| compound | symmetry | system | functional | remark | result |
|---|---|---|---|---|---|
| Nb5C2N3 | P-6m2 | Ti-on-Nb substitution (Ti_Nb) (next to 3 C and 3 N), x_Ti = 5% | DFT-PBEsol | - | lattice constant a 2.970 Å; lattice constant c 14.21 Å; mean distance from the doped site to its 6 nearest neighbours 2.221 Å; change in volume per atom -0.420 % |
| MgMnTi2O6 | R3 | - | DFT-PBE | - | lattice constant a 5.127 Å; lattice constant c 14.13 Å |
| GeSi4 | Cm | P-on-Si substitution (P_Si) (site 6 of 8), 1 out of 24 | DFT (r2SCAN) | doubtful | lattice constant a 12.81 Å |
| AlInAs2 | P1 | Si-on-In substitution (Si_In) (site 2 of 3), 1 out of 6 | DFT (r2SCAN) | - | lattice constant a 4.160 Å; lattice constant b 6.764 Å; lattice constant c 10.88 Å; mean distance from the doped site to its 4 nearest neighbours 2.404 Å; change in volume per atom -1.754 % |